Simulation summary

low-cristobalite SiO2(101) (single-silanol coverage: 4.9 nm⁻²), band of the umbrella of CH3 bonded to C (one mode per cell) at the reacting site after the step O-H* + Hf(MeCp)2Me(OMe) → O-Hf(MeCp)Me(OMe)* + MeCpH, lateral cell size 1.6 nm² by r2SCAN+rVV10 (remark: such values missed their lab check in r2SCAN+rVV10; the product may have lower forms) => ω_harm 1399 cm-1